| compound | symmetry | system | method | remark | result |
|---|---|---|---|---|---|
| hexagonal YGaCO | P6<sub>3</sub>mc | - | HSE06 | - | bulk modulus 160 GPa |
| rhombohedral Rb<sub>3</sub>Ag<sub>3</sub>Sb<sub>2</sub> | R-3m | - | PBEsol | - | mean electron effective mass 0.30 electron masses |
| chalcopyrite NaPN<sub>2</sub> | - | - | PBEsol | doubtful | lattice thermal conductivity across the c axis at 300 K 15.84 W/(m K) |
| orthorhombic ordered MoS<sub>1.5</sub>Se<sub>0.5</sub> | Imm2 | - | r2SCAN | - | volume 19.1 Å³ per atom |
| hexagonal NbRuSi | P-6m2 | - | r2SCAN+rVV10 | - | volume 14.7 Å³ per atom |
| cubic Au<sub>6</sub>InSn | Fm-3m | - | GAM | - | density of states within about 0.2 eV of the Fermi level 0.317 states/eV per atom |
| tetragonal MoIr<sub>2</sub>Al | P4/mmm | - | MACE-MPA-0 (machine-learned potential) | without LO-TO splitting | highest zone-center phonon frequency 313 cm⁻¹ |
| LaNiPdAs2 | I-4m2 | +1.5% biaxial strain in the (110) plane, other dimensions held | r2SCAN | without LO-TO splitting | highest zone-center phonon frequency 213 cm⁻¹ |
| trigonal HfTi<sub>2</sub>S<sub>6</sub> | P-31m | -1% biaxial strain parallel to (0001) | r2SCAN+D3(BJ) | - | energy relative to the unstrained cell 2.351 meV/atom; mean in-plane stress, positive in tension -1.900 GPa |
| monoclinic TiMo<sub>5</sub> | C2/m | - | SCAN | - | density of states within about 0.2 eV of the Fermi level 0.528 states/eV per atom |
| monoclinic ordered Ga<sub>0.4</sub>Al<sub>0.6</sub>As | Cm | uniaxial strain ε = -1.6% along [100] | HSE06 | - | lowest optical phonon at the zone centre (negative if imaginary) 75.45 cm⁻¹ |
| triclinic CsSiS<sub>3</sub> | P-1 | - | r2SCAN-L | - | mean electron effective mass 1.00 electron masses |